Calculated properties

Calculations on Sb substituting for Si (Sb_Si) in beta-Si3N4 (charge 0, spin 1/2, about Cs symmetry, nucleus: N with 3 Si at 1.75 Å, 2.92 Å from the atom with the most spin) with PBEsol on HSE06 geometries (remark: this charge is never the stable one) yield an isotropic ¹⁴N hyperfine coupling a of 5.47 MHz, an axial ¹⁴N hyperfine coupling b (A∥ = a + 2b) of 1.41 MHz, a quadrupole coupling eQVzz/h of ¹⁴N of -1.91 MHz and a net spin on the atom (in its Voronoi cell) of 0.041 electrons.